First-principles data

hexagonal VRh3 intermetallic (space group P6_3/mmc), neutral N interstitial defect, 24-atom simulation cell, V-rich chemical potentials
functional: MACE-MPA-0 (machine-learned potential)
defect formation energy: 0.9 eV